r²SCAN+rVV10 predicts that Pb substituting for P (site 6 of 8) in BaP10 (Cmc21) (1 in 60) has an energy of substitution of 1.47 eV.